Formula, Space group, System, Method, Remark, Valence band maximum below the vacuum level [eV], expt.
Sr3P4, Fdd2, "(010) surface, 12.9 Å film", rSCAN, -, 3.40, -
ordered AsSbSe1.5Te1.5, Cm, "free-standing 2D crystal, 1 layer", PBE+D3(BJ), doubtful, 4.56, -
VNbO4, I41md, "(110) surface, 4.7 Å film", PBEsol, -, 5.07, -
MoSSe, -, free-standing 2D crystal, SCAN, -, 5.82, -
tetragonal bismuth oxyiodide, P4/nmm, "free-standing 2D crystal, 2 layers", HSEsol, -, 6.98, -
B1 barium oxide, -, "(110) surface, 9.9 Å film", HSE06@PBE, -, 3.77, BaO (Fm-3m): ionisation energy 5 eV (photoemission threshold)
GeSiC2, R3m, "(11-20) surface, 7.9 Å film, hydrogen-capped", HSE06@PBE, -, 5.39, -
PbSn4Se5, I4/mmm, "(110) surface, 6.0 Å film", PBEsol, -, 3.99, -
ZrSn2Se6, C2/m, "free-standing 2D crystal, 2 layers", PBE, -, 5.73, -
MnPtSe3S, -, free-standing 2D crystal, PBE, doubtful, 5.61, -
wurtzite aluminum phosphide, -, "(11-20) surface, 3.9 Å film", r2SCAN+D3(BJ), -, 6.24, -
PbCdTe2, R-3m, "(11-20) surface, 8.8 Å film", WC, -, 4.67, -